Computed values

According to rVV10, a 2D sheet of SnCu2Cl6 (R3, No. 146) (layer count 2) has a hole mass (harmonic mean over directions) of 1.574 m_e.

At the r2SCAN level, Co3RhRu3(11-20) surface (R3m, No. 160) (slab thickness = 5.2 Å) shows a density of states within about 0.2 eV of the Fermi level of 1.202 states/eV per atom, a spin polarisation near the Fermi level of 6.35 % and a largest spin moment on one atom of 2.092 μB.